Computed values

## Nb2AsP [Imm2], (100) surface, 8.4 Å film
PW91 results
calculated E_gap: 0.00 eV

## PdNiGe2 [Pmn21]
DFT (PBEsol) results
ΔHf: -0.41 eV/atom

## KNa5Sb2 [P3m1]
PBE0@PBE results
calculated E_gap: 1.53 eV

## WSSe [P-6m2], Mo substituting for W (next to 6 S), 1 in 8
DFT-LDA results
remark: doubtful: it includes the strain energy of another functional's geometry
ΔE_sub: -0.21 eV